First-principles data

crystal & symmetry & case & method & result & lab value \\
\hline
Li$_{2}$Pt$_{7}$Pd$_{7}$ & #8 & -0.8% (010) biaxial strain & DFT-PBE & length of lattice vector a 9.519 angstrom; b-axis lattice constant 5.564 angstrom; cell parameter along the c axis 9.512 angstrom; crystallographic density D$_{x}$ 14.83 g/cm3; average nearest-neighbour interatomic distance 2.741 angstrom; shortest Li nearest-neighbour distance 2.736 angstrom & - \\
Ba$_{2}$SrTi$_{3}$O$_{9}$ & #65 & -0.5% (001) biaxial strain & DFT-PBEsol & length of lattice vector a 5.554 angstrom; b-axis lattice constant 16.64 angstrom; cell parameter along the c axis 3.957 angstrom; crystallographic density D$_{x}$ 5.903 g/cm3; average nearest-neighbour interatomic distance 2.121 angstrom; shortest Sr nearest-neighbour distance 2.716 angstrom & - \\
LiSbWO$_{6}$ & #74 & - & DFT-r2SCAN & length of lattice vector a 7.136 angstrom; b-axis lattice constant 7.303 angstrom; cell parameter along the c axis 10.22 angstrom; crystallographic density D$_{x}$ 5.095 g/cm3; average nearest-neighbour interatomic distance 1.982 angstrom & - \\
L12 Ni3Fe & Pm-3m & - & DFT-PBEsol & length of lattice vector a 3.487 angstrom; crystallographic density D$_{x}$ 9.087 g/cm3; average nearest-neighbour interatomic distance 2.465 angstrom; shortest Fe nearest-neighbour distance 2.465 angstrom; d$_{max}$ from Fe to its first coordination shell 2.465 angstrom & a = 3.552 Å (Cu3Au (L1_2) type, ordered state) \\